At the r2SCAN+U+rVV10 level, AgVO$_5$N [No. 11] (remark: the magnetic order is undecided) shows a magnetic moment per atom of 0.1 μB/atom.

According to r2SCAN+rVV10, SiTeO$_5$ [No. 70] has a ΔH$_f$ of -1.8 eV per atom.

At the r²SCAN level, TaFe$_2$Ca$_2$N$_5$ [No. 36] shows an energy above the convex hull of competing phases of 42 meV per atom.

According to r2SCAN+rVV10, Mg$_2$BeC$_3$N$_6$ [No. 7] has a shear modulus of 33 GPa and a Young's modulus of elasticity of 89 GPa.

At the r²SCAN level, Ir$_3$Ru [No. 194] shows a mean atomic volume of 14 Å³ per atom.

At the r²SCAN level, a (221)-oriented surface of Sn$_4$Fe$_8$NbTi$_3$ [No. 221] shows a surface energy of 1.9 J m⁻².

At the HSE level, CuLiPO$_3$F [No. 62] shows a magnetic moment per atom of 0.0 μB/atom.

According to r²SCAN, a (110)-oriented surface of PtHf$_3$C$_2$ [No. 12] has a surface energy of 1.9 J m⁻².

According to r²SCAN, ZrKRb$_2$SeIF$_4$ [No. 107] has a mean atomic volume of 28 Å³ per atom.

At the r²SCAN level, the (01-12) surface of Sc2Mn3Ni [R-3m] shows a surface energy of 1.8 J m⁻².

At the r²SCAN level, TiCa$_4$As$_4$ [No. 218] shows a magnetic moment per atom of 0.0 μB/atom.

According to PBEsol+DMFT at 600 K with a fixed double counting, paramagnetic, Ti5VCrBi [Pmm2] has a PM-state E$_{gap}$ (DMFT) of 0.0 eV, a DMFT local moment μ$_{loc}$ (instantaneous) of 2.97 μ_B and a long-lived local magnetic moment (DMFT) of 2.25 μ_B.

At the r²SCAN level, BaO [No. 216] shows a bulk modulus of 53 GPa. Measurements on BaO (Fm-3m) find a bulk modulus of 74.06 GPa (298 K, isothermal).

At the r2SCAN+rVV10 level, VNbO$_4$F$_2$ [No. 2] shows a magnetic moment per atom of 0.0 μB/atom.

At the r2SCAN+rVV10 level, PNSe [No. 36] (spin polarization neglected) shows a ΔH$_f$ of -0.2 eV per atom.

According to r2SCAN+U, VTi$_2$O$_6$ [No. 14] has a shear modulus of 98 GPa and a Young's modulus of elasticity of 256 GPa.

At the r2SCAN+rVV10 level, NiCuYS$_4$ [No. 2] shows a largest atom-resolved magnetic moment of 1.23 μ_B, a magnetisation μ$_{0M}$ of 0.00 T and a lowest energy among non-FM spin configurations, referenced to FM of -96 meV per magnetic atom.

At the r2SCAN+U level, Cr2GeO5 [C2/c] shows a largest atom-resolved magnetic moment of 2.33 μ_B, a magnetisation μ$_{0M}$ of 0.00 T and a lowest energy among non-FM spin configurations, referenced to FM of -44 meV per magnetic atom.

At the r2SCAN+U level, Li9Fe6V(PO4)8 [Pm] shows a ΔH$_f$ of -2.4 eV per atom.

At the r2SCAN+rVV10 level, OsSe$_6$ [No. 164] shows a mean atomic volume of 27 Å³ per atom.

At the r²SCAN level, PdSrF$_6$ [No. 148] shows a crystallographic density D$_x$ of 5.05 g/cc, an energy above the convex hull of competing phases of -137 meV per atom and a cohesion energy of 3.97 eV per atom.

At the r²SCAN level, Fe$_5$CuN$_4$ [No. 115] shows a magnetic moment per atom of 0.3 μB/atom.

According to r²SCAN, Ga$_2$ZnIr [No. 136] has a magnetic moment per atom of 0.0 μB/atom.

According to r2SCAN+rVV10, RhInSb2 [C2/c] has a magnetic moment per atom of 0.0 μB/atom.